wurtzite AlN [P6₃mc, #186], nearest-neighbor Ga_Al–B_Al pair, charge +1, spin 1/2, about C1 symmetry, nucleus: Al with 4 N at 1.86 to 1.88 Å, 1.88 Å from the atom with the most spin, the higher in isotropic coupling's size of 2 such
functional: r2SCAN on HSE06 geometries
spin density integrated over the atom's Voronoi cell: -0.002 electrons

monoclinic HfO₂ [P2₁/c, #14], nearest-neighbor Lu_Hf–F_O pair, charge -1, spin 1/2, on the O site with 3 Hf at a mean 2.08 Å, about C1 symmetry, nucleus: F with 2 Hf at 2.16 to 2.22 Å, 1 Lu at 2.23 Å and 1 O at 2.48 Å, part of the defect, 2.16 Å from the atom with the most spin
functional: r2SCAN on HSE06 geometries
spin density integrated over the atom's Voronoi cell: 0.009 electrons

rutile (TiO₂), Re_Ti defect, charge 0, spin 3/2, about D2h symmetry, nucleus: Re with 6 O at 2.00 Å, part of the defect and with the most spin
functional: r2SCAN on HSE06 geometries
spin density integrated over the atom's Voronoi cell: 2.004 electrons

zincite (ZnO), Mo_Zn defect, charge +3, spin 1/2, about Cs symmetry, nucleus: O with 4 Zn at 1.94 to 1.98 Å, 4.02 Å from the atom with the most spin, mean of 2 alike
functional: r2SCAN on HSE06 geometries
spin density integrated over the atom's Voronoi cell: 0.003 electrons

ZB InP, nearest-neighbor V_P–Si_In pair, charge +1, spin 1/2, about Cs symmetry, nucleus: In with 4 P at 2.54 to 2.60 Å, 4.02 Å from the atom with the most spin
functional: DD-PBE0 on HSE06 geometries
spin density integrated over the atom's Voronoi cell: 0.027 electrons

cubic Y₂O₃, nearest-neighbor Oᵢ–Ge_Y pair, charge +2, spin 1/2, on the Y site with 6 O at a mean 2.28 Å, about C1 symmetry, nucleus: Y with 6 O at 2.20 to 2.46 Å, 2.35 Å from the atom with the most spin
functional: DD-PBE0 on HSE06 geometries
spin density integrated over the atom's Voronoi cell: -0.005 electrons

zinc-blende GaP [F-43m], vacancy of P next to interstitial H, charge -1, spin 1/2, about Cs symmetry, nucleus: P with 4 Ga at 2.35 to 2.40 Å, 2.4 Å from the atom with the most spin
functional: DD-PBE0 on HSE06 geometries
spin density integrated over the atom's Voronoi cell: 0.075 electrons

monoclinic ZrO2 [P21/c], Mo on Zr's site, charge 0, spin 1, about C1 symmetry, nucleus: Zr with 7 O at 2.06 to 2.26 Å, 3.45 Å from the atom with the most spin
functional: r2SCAN on HSE06 geometries
spin density integrated over the atom's Voronoi cell: 0.005 electrons

corundum (Al₂O₃), nearest-neighbor Zr_Al–Zn_Al pair, charge -1, spin 1/2, about C1 symmetry, nucleus: Zr with 6 O at 1.96 to 2.23 Å, part of the defect and with the most spin
functional: PBEsol on HSE06 geometries
spin density integrated over the atom's Voronoi cell: 0.659 electrons

diamond-cubic Ge [Fd-3m], Mg on Ge's site, at the measured lattice, charge -1, spin 1/2, about Cs symmetry, nucleus: Ge with 3 Ge at 2.42 to 2.44 Å and 1 Mg at 2.51 Å, 4.17 Å from the atom with the most spin, mean of 2 alike
functional: HSE06 hybrid DFT
remark: not fully relaxed; probably depends on the cell's size; sensitive to the k-mesh
spin density integrated over the atom's Voronoi cell: 0.034 electrons
atomic s spin population ρs (PAW sphere): 0.002 electrons
Np↑ − Np↓ in the atom's PAW sphere: 0.020 electrons
d-orbital spin population in the atom's PAW sphere: 0.001 electrons

β-Si₃N₄, nearest-neighbor Hf_Si–B_Si pair, charge 0, spin 1/2, about Cs symmetry, nucleus: Si with 4 N at 1.69 to 1.76 Å, 1.76 Å from the atom with the most spin
functional: PBEsol on HSE06 geometries
spin density integrated over the atom's Voronoi cell: 0.008 electrons

hexagonal La₂O₃ [P-3m1, #164], nearest-neighbor Zr_La–F_O pair, charge +1, spin 1/2, on the O site with 6 La at a mean 2.73 Å, about C1 symmetry, nucleus: La with 7 O at 2.31 to 2.80 Å, 3.73 Å from the atom with the most spin
functional: PBEsol on HSE06 geometries
spin density integrated over the atom's Voronoi cell: 0.013 electrons